First-principles data

PBEsol gives amorphous NiSi2 (melt-quenched) (remark: a learned potential made the glass) a typical distance from Ni to the nearest atom of the same element of 2.53 Å, a typical distance from Ni to its nearest Si neighbor of 2.26 Å and a typical distance from Si to the nearest atom of the same element of 2.40 Å. PBEsol predicts that randomly distributed Ni_Al substitutional defects in Ni2Al3 (P-3m1, #164) (c = 3.0/100 per lattice site, or 5% relative to Al sites only) has a typical dNN(Ni–Ni) of 2.67 Å, a typical nearest-neighbor distance from Ni to Al of 2.40 Å and a typical dNN(Al–Al) of 2.71 Å.